{"compound": "B diffusion along the Σ9 (221)[1-10] STGB in bcc Mo", "method": "RPBE", "remark": "the same calculation in r2SCAN missed its lab check", "ΔE_sub of B relative to the most stable B state there [eV]": 0.29, "energy difference between interstitial B and the most stable state of B there [eV]": 0.00}